First-principles data

DFT (r2SCAN) gives monoclinic ScPtZn3 (space group P21/m) a D(E_F) with spin-orbit interaction of 0.23 per eV per atom and an E_coh with spin-orbit coupling of 3.31 eV/atom.
DFT (r2SCAN) gives monoclinic PtAg2Au4 (space group C2/m) a D(E_F) with spin-orbit interaction of 0.32 per eV per atom.
DFT (r2SCAN) predicts that tetragonal Sr2Au3AlGe4 (space group P-4m2) has a D(E_F) with spin-orbit interaction of 0.26 per eV per atom.
r²SCAN+rVV10 predicts that tetragonal Y5CuTe4 (space group I4/m) has a D(E_F) with spin-orbit interaction of 0.32 per eV per atom.
DFT (r2SCAN) gives tetragonal RuIr8 (space group I4/mmm) a D(E_F) with spin-orbit interaction of 0.77 per eV per atom and an E_coh with spin-orbit coupling of 6.40 eV/atom.
DFT (r2SCAN) gives rhombohedral Ca2RhPt3 (space group R-3m) a D(E_F) with spin-orbit interaction of 0.37 per eV per atom and an E_coh with spin-orbit coupling of 5.05 eV/atom.
DFT (r2SCAN) predicts that orthorhombic SrCa5Au6 (space group Cmmm) has a D(E_F) with spin-orbit interaction of 0.65 per eV per atom.
r²SCAN+rVV10 predicts that monoclinic NaAg2OsCl8 (space group P2/m) has a D(E_F) with spin-orbit interaction of 0.24 per eV per atom.